formula  theory  remark  result
bcc lithium(110) on cubic Ca3BiN(110)  r2SCAN+rVV10  this method failed a lab check: work of separation  work of separation 1.14 J/m^2
hexagonal tungsten mononitride (0001) on tetragonal tungsten disilicide (110), coincidence cell 3  r2SCAN+rVV10  -  work of separation 5.62 J/m^2; shortest film–substrate distance 2.45 angstrom; CPD 0.964 eV
NaCl-type erbium arsenide (100) on L21 Co2FeGa(100)  r2SCAN+rVV10  -  work of separation 3.38 J/m^2; shortest film–substrate distance 2.45 angstrom; CPD -0.141 eV
film of platinum(001) on Hf-ended strontium hafnate (010) (orthorhombic perovskite structure)  r2SCAN+rVV10  this method failed a lab check: a work of adhesion's change between two substrates  work of separation 1.66 J/m^2; Wad (capped at 2γ_metal) 1.66 J/m^2; contact angle 110 °
orthorhombic antimony trisulfide (100) on rhombohedral Ba3As2O8(01-12)  r2SCAN+rVV10  -  work of separation 0.469 J/m^2; shortest film–substrate distance 2.24 angstrom; interface dipole (ID) 1.01 eV
cubic zirconium oxysulfide (110) on rhombohedral RbLuO2(0001)  r2SCAN+rVV10  -  work of separation 0.367 J/m^2; shortest film–substrate distance 2.99 angstrom; interface dipole (ID) 2.55 eV
Fd-3m Si(100) on Pm-3m BaZrO3(100)  r2SCAN+rVV10  -  work of separation 1.24 J/m^2; shortest film–substrate distance 1.72 angstrom; interface dipole (ID) 2.03 eV
cubic YPd3(100) on tetragonal calcium hydride iodide (001)  r2SCAN+rVV10  this method failed a lab check: work of separation  work of separation 0.719 J/m^2
fcc gold(111) on grossite calcium dialuminate (100), coincidence cell 2  r2SCAN+rVV10  this method failed a lab check: work of separation  work of separation 0.606 J/m^2
AlB2-type ThNi2(10-10) on C49 zirconium disilicide (021)  r2SCAN+rVV10  -  work of separation 4.61 J/m^2; shortest film–substrate distance 2.17 angstrom; CPD -0.190 eV
monoclinic niobium diarsenide (20-1) on hexagonal molybdenum disulfide (0001), coincidence cell 2  r2SCAN+rVV10  this method failed a lab check: work of separation  work of separation 0.389 J/m^2
trigonal neodymium oxysulfide (0001) on hexagonal tungsten diselenide (0001)  r2SCAN+rVV10  -  work of separation 0.358 J/m^2; shortest film–substrate distance 3.19 angstrom; interface dipole (ID) -0.0895 eV
P-3m1 CaI2(0001) on P-3m1 AgScSe2(0001)  r2SCAN+rVV10  -  work of separation 0.393 J/m^2; shortest film–substrate distance 2.83 angstrom; interface dipole (ID) -0.647 eV
Cmcm Hf3AlN(001) on Fm-3m TiC(100)  r2SCAN+rVV10  -  work of separation 3.30 J/m^2; shortest film–substrate distance 2.07 angstrom; CPD -0.693 eV
Fm-3m Rb2S(111) on R-3 In6WO12(0001)  r2SCAN+rVV10  -  work of separation 0.357 J/m^2; shortest film–substrate distance 2.91 angstrom; interface dipole (ID) -1.63 eV
α-BiNbO4(010) on tetragonal tribarium silicate (110)  r2SCAN+rVV10  -  work of separation 1.52 J/m^2; shortest film–substrate distance 2.02 angstrom; interface dipole (ID) 1.25 eV
cubic hafnium oxide (110) on cubic indium arsenide (110)  r2SCAN+rVV10  -  work of separation 0.925 J/m^2; shortest film–substrate distance 2.03 angstrom; interface dipole (ID) -1.31 eV
hexagonal vanadium aluminum carbide (0001) on cubic MgPd(111)  r2SCAN+rVV10  -  work of separation 3.43 J/m^2; shortest film–substrate distance 2.49 angstrom; CPD 0.431 eV
chalcopyrite copper aluminum ditelluride (103) on rhombohedral nickel bromide (0001), coincidence cell 2  r2SCAN+rVV10  -  work of separation 0.152 J/m^2; shortest film–substrate distance 3.65 angstrom; interface dipole (ID) -0.0762 eV
fcc cobalt(111) on chalcopyrite CuBS2(103)  r2SCAN+rVV10  this method failed a lab check: work of separation  work of separation 1.83 J/m^2
W(110) on NaF(001) (rock salt structure)  r2SCAN+rVV10  this method failed a lab check: a work of adhesion's change between two substrates  work of separation 0.450 J/m^2; Wad (capped at 2γ_metal) 0.453 J/m^2; contact angle 152 °
bcc sodium(110) on oP10-CrB4(001)  r2SCAN+rVV10  -  work of separation 1.64 J/m^2; shortest film–substrate distance 2.71 angstrom; CPD -1.95 eV
cubic zinc selenide (110) on ferroelectric orthorhombic hafnium oxide (110)  r2SCAN+rVV10  -  work of separation 0.853 J/m^2; shortest film–substrate distance 1.90 angstrom; interface dipole (ID) 1.33 eV
hexagonal beryllium oxide (11-20) on cubic calcium telluride (100)  r2SCAN+rVV10  -  work of separation 0.371 J/m^2; shortest film–substrate distance 2.76 angstrom; interface dipole (ID) -0.300 eV
trigonal tantalum hemicarbide (10-10) on ferroelectric orthorhombic hafnium oxide (100)  r2SCAN+rVV10  this method failed a lab check: work of separation  work of separation 2.34 J/m^2
bcc niobium(111) on cubic zirconia(111), coincidence cell 2  r2SCAN+rVV10  this method failed a lab check: work of separation  work of separation 1.64 J/m^2
trigonal hafnium diselenide (0001) on hexagonal zinc oxide (0001)A  r2SCAN+rVV10  -  work of separation 1.08 J/m^2; shortest film–substrate distance 1.83 angstrom; interface dipole (ID) 0.565 eV
hexagonal tantalum diboride (0001) on tetragonal dizirconium silicide (101)  r2SCAN+rVV10  -  work of separation 4.09 J/m^2; shortest film–substrate distance 2.63 angstrom; CPD 1.60 eV
rhombohedral RbHoSe2(0001) on rhombohedral alumina(0001), coincidence cell 2  r2SCAN+rVV10  -  work of separation 0.435 J/m^2; shortest film–substrate distance 2.72 angstrom; interface dipole (ID) -1.29 eV
cubic gallium nitride (110) on orthorhombic barium titanate (010)  r2SCAN+rVV10  -  work of separation 1.27 J/m^2; shortest film–substrate distance 1.91 angstrom; interface dipole (ID) 1.39 eV
rhombohedral boron(01-12) on half-Heusler lithium zinc nitride (110), coincidence cell 2  r2SCAN+rVV10  -  work of separation 2.81 J/m^2; shortest film–substrate distance 1.47 angstrom; interface dipole (ID) 2.02 eV
hexagonal ruthenium(10-10) on hexagonal vanadium phosphide (10-10)  r2SCAN+rVV10  -  work of separation 4.39 J/m^2; shortest film–substrate distance 2.21 angstrom; CPD -0.0904 eV